First-principles data

According to PET-OMat-S (machine-learned potential), the (11-20) surface of hexagonal CsMgCl3 in P63/mmc (11.2 Å film) has a surface energy of 0.14 J/m2.

At the PBE level, neutral V_{H} in Li2PtH4 in I4/mmm (28-atom cell) shows a calculated widest gap near the Fermi level of 0.937 eV and a calculated gap between filled and empty levels of 0.141 eV.

According to LDA, Ag3Au in P-3m1 has a formation energy of -0.02 eV/atom.

According to PBE, Hg_{Au} (next to 12 Cu) in PdAu2Cu5 in P4/mmm (25% Hg) has a lattice constant a of 3.931 Å, a lattice constant c of 7.318 Å, a mean distance from the doped site to its 12 nearest neighbours of 2.731 Å and a change in volume per atom of 1.349 %.

At the PET-OMat-S (machine-learned potential) level, Ga substituting for Sn (site 2 of 2) in Sn2SiGe3 in P3m1 (1 in 8) shows a substitution energy of -0.14 eV.

At the PBEsol level, Al3Ga2P4Sb in Cm shows a calculated band gap of 0.65 eV.

At the PBE level, a (0 1 0)-oriented surface of CoFe in Cmmm (4.0 Å film) shows a magnetic moment of 2.28 μB/atom.

At the r2SCAN+D3(BJ) level, a sheet of Ga2AsI in Cm (1 layer) shows a cleavage energy of 0.25 J/m2.

At the PBE level, a (1 1 0)-oriented surface of AgSn2 in I4/mmm (11.4 Å film) shows a surface energy of 0.46 J/m2.

According to PBE, a (10-10)-oriented surface of Ta2ZrN3 in P-62m (13.7 Å film) has a density of states within about 0.2 eV of the Fermi level of 0.366 states/eV per atom.

At the PBE level, TiGeO4 in Cmmm shows a formation energy of -2.32 eV/atom.

At the PBE+D3(BJ) level, BiSb3S2Te4 in Cm shows a lattice constant a of 7.244 Å, a lattice constant b of 4.179 Å and a lattice constant c of 19.36 Å.